Crystal, Case, Functional, Remark, Log10 of the uptake rate on Mo(110) over that on ZrO2 (150 °C), Log10 of the uptake rate on Mo(110) over that on ZrO2 (250 °C), Log10 of the uptake rate on Mo(110) over that on ZrO2 (350 °C)
Mo(110) (bare) versus the hydroxylated monoclinic ZrO2(-111) surface (4.5 bridging OH groups per nm²), "initial uptake of tetrakis(dimethylamido)molybdenum with no inhibitor, precursor partial pressure 10 Pa", transition-state theory on rev-vdW-DF2//r²SCAN+rVV10 (no better than guessing on published processes), "this method missed its lab check on sticking probabilities; first steps on ideal surfaces, not a film's selectivity; this approach missed its lab check on selectivity; uptake on Mo(110) may be too high", 4.8, 5.8, 6.4